gas-phase dissociation Ti(NMe2)2(OH)⁻ → Ti(NMe2)(OH)⁻ + NMe2
functional: ωB97M-V//ωB97X-D3(BJ)
remark: not checked against measurements; a ground state's spin is unsure; spin-contaminated
dissociation energy at 0 K: 3.09 eV

gas-phase dissociation BF(OH2)⁻ (in loosely held pieces) → B(OH2)⁻ (as loosely held pieces) + F
functional: ωB97M-V//ωB97X-D3(BJ)
remark: not checked against measurements
dissociation energy at 0 K: 4.22 eV

gas-phase dissociation WOCl4(OMe2)⁺ → WOCl4⁺ + Me2O
functional: ωB97M-V//ωB97X-D3(BJ)
remark: not checked against measurements
dissociation energy at 0 K: 1.34 eV

gas-phase dissociation VO(OiPr)2⁺ → VO(OiPr) + OiPr⁺ (rearranged)
functional: ωB97M-V//ωB97X-D3(BJ)
remark: not checked against measurements
dissociation energy at 0 K: 1.82 eV